Simulation summary

formula & case & theory & result \\
\hline
Al(Me-amd) adsorbed on Al/Sc-terminated Al3Sc(111) & Me-amd: N,N'-dimethylacetamidinate & rev-vdW-DF2 & shortest aluminum-aluminum bond from adsorbate to surface 2.52 Å; nearest surface Sc distance from adsorbate Al 3.25 Å; nearest surface Sc distance from adsorbate N 2.26 Å; longest intra-adsorbate C-N bond length 1.47 Å; length of the C–C bond in the adsorbed state 1.51 Å; length of the Al–N bond in the adsorbed state 1.88 Å \\
Al(CH3CH(CH2)CH3)(dmap) adsorbed on Al-terminated θ-CuAl2(001) & dmap: 1-dimethylamino-2-propoxide & rev-vdW-DF2 & shortest aluminum-aluminum bond from adsorbate to surface 2.62 Å; nearest surface Al distance from adsorbate O 1.90 Å; length of the Al–C bond in the adsorbed state 2.00 Å; length of the longest C-C bond within the adsorbed species 1.54 Å; length of the Al–O bond in the adsorbed state 1.89 Å; length of the C–O bond in the adsorbed state 1.45 Å \\